First-principles data

According to DFT (r2SCAN), Ti2Pd6Pt (space group No. 12) has a formation energy per atom of -0.59 eV/atom.

According to DFT (r2SCAN), Hg (space group P6/mmm) has a formation energy per atom of 0.00 eV/atom.

At the DFT (r2SCAN) level, Ho4Rh7Ge6 (space group Im-3m) shows a formation energy per atom of -1.03 eV/atom.

At the DFT (r2SCAN) level, MgZr2Cu6 (space group No. 191) shows a formation energy per atom of -0.07 eV/atom.